1. Pt3Cu2 (C2/m): PET-OMat-S (machine-learned potential) volume per atom 14 Å³ per atom
2. tetragonal intermetallic MnCo3Ga4 (P4/mmm, No. 123): PBEsol+SOC DOS within ~0.2 eV of EF 0.441 states/eV per atom, maximum local spin moment 2.369 Bohr magnetons, magnitude of the largest atomic orbital magnetic moment 0.012 Bohr magnetons